{"compound": "NaBaBO3", "space_group": "C2/m", "method": "r²SCAN", "total magnetic moment per atom [μB/atom]": 0.00}
{"compound": "rhombohedral Al4C3", "method": "r2SCAN+rVV10", "total magnetic moment per atom [μB/atom]": 0.00}
{"compound": "CeCoC2", "space_group": "Amm2", "method": "r²SCAN", "total magnetic moment per atom [μB/atom]": 0.00}
{"compound": "Zr3Ni4Sn3", "space_group": "P3m1", "method": "r²SCAN", "total magnetic moment per atom [μB/atom]": 0.00}
{"compound": "Rh2InSn2", "space_group": "P-3m1", "method": "r²SCAN", "total magnetic moment per atom [μB/atom]": 0.00}
{"compound": "TlBiO2(NO3)2", "space_group": "P-1", "method": "r2SCAN+rVV10", "total magnetic moment per atom [μB/atom]": 0.00}
{"compound": "C15 LaRh2", "space_group": "Fd-3m", "method": "GGA-PBE", "total magnetic moment per atom [μB/atom]": 0.00}
{"compound": "ScGa5(BO3)6", "space_group": "P-3", "method": "r²SCAN", "total magnetic moment per atom [μB/atom]": 0.00}
{"compound": "LaCuBi2", "space_group": "Cmcm", "method": "r²SCAN", "total magnetic moment per atom [μB/atom]": 0.00}
{"compound": "CeFe2Si2", "space_group": "I4/mmm", "method": "r²SCAN", "total magnetic moment per atom [μB/atom]": 1.19}
{"compound": "Y2HgS4", "space_group": "P-1", "method": "r2SCAN+rVV10", "total magnetic moment per atom [μB/atom]": 0.00}
{"compound": "AcIr2As", "space_group": "P6222", "method": "r²SCAN", "total magnetic moment per atom [μB/atom]": 0.00}
{"compound": "BaCaSn", "space_group": "Pnma", "method": "r²SCAN", "total magnetic moment per atom [μB/atom]": 0.00}
{"compound": "BOF", "space_group": "Iba2", "method": "r2SCAN+D4", "total magnetic moment per atom [μB/atom]": 0.00}
{"compound": "LaRuGa", "space_group": "Pnma", "method": "r²SCAN", "total magnetic moment per atom [μB/atom]": 0.00}
{"compound": "LaHfN2", "space_group": "R-3m", "method": "r²SCAN", "total magnetic moment per atom [μB/atom]": 0.00}
{"compound": "W2CO2", "space_group": "P3m1", "method": "r²SCAN", "total magnetic moment per atom [μB/atom]": 0.00}
{"compound": "Ni4GaGe3", "space_group": "R3", "method": "r²SCAN", "total magnetic moment per atom [μB/atom]": 0.00}
{"compound": "CaTc3Rh3P4", "space_group": "P-6m2", "method": "GGA-PBEsol", "total magnetic moment per atom [μB/atom]": 0.00}
{"compound": "Ac2OsSiAs", "space_group": "P4/nmm", "method": "r²SCAN", "total magnetic moment per atom [μB/atom]": 0.00}
{"compound": "defect chalcopyrite HgAl2Se4", "method": "HSE", "total magnetic moment per atom [μB/atom]": 0.00}
{"compound": "Li2LaGaS4", "space_group": "I-42m", "method": "HSE", "total magnetic moment per atom [μB/atom]": 0.00}
{"compound": "LiNbOCl4", "space_group": "C2", "method": "r2SCAN+rVV10", "total magnetic moment per atom [μB/atom]": 0.00}
{"compound": "Ca2P2S6", "space_group": "P21/c", "method": "r²SCAN", "total magnetic moment per atom [μB/atom]": 0.00}
{"compound": "RbCdCl3", "space_group": "Pnma", "method": "r²SCAN", "total magnetic moment per atom [μB/atom]": 0.00}
{"compound": "Li3LuI6", "space_group": "C2/m", "method": "r2SCAN+rVV10", "total magnetic moment per atom [μB/atom]": 0.00}
{"compound": "ThOsSi3", "space_group": "I4mm", "method": "r²SCAN", "total magnetic moment per atom [μB/atom]": 0.00}
{"compound": "BaIn2SiSe6", "space_group": "I422", "method": "r2SCAN+rVV10", "total magnetic moment per atom [μB/atom]": 0.00}
{"compound": "Be2ThSe4", "space_group": "C222", "method": "rev-vdW-DF2", "total magnetic moment per atom [μB/atom]": 0.00}
{"compound": "CsRbF", "space_group": "P-3m1", "method": "vdW-DF3-opt2", "total magnetic moment per atom [μB/atom]": 0.00}
{"compound": "CaGdPd", "space_group": "P-62m", "method": "GGA-PBE", "total magnetic moment per atom [μB/atom]": 2.54}
{"compound": "DyIr3B2", "space_group": "P6/mmm", "method": "r²SCAN", "remark": "4f moments left out", "total magnetic moment per atom [μB/atom]": 0.00}